Simulation summary

interstitial O near the SiO2/4H-SiC interfaces on both polar faces (4.9 Å into 4H-SiC from interface 2, C face (000-1) of 4H-SiC against SiO2, bonded to 1 C + 2 Si at charge +2 and to 3 Si at charge -2) was studied in HSE06 hybrid DFT (remark: one site in one model; shallow levels aren't counted), where its stable charge state q at EF = EV (4H-SiC) equals 1 e and its stable charge state at the CBM of 4H-SiC equals -2 e.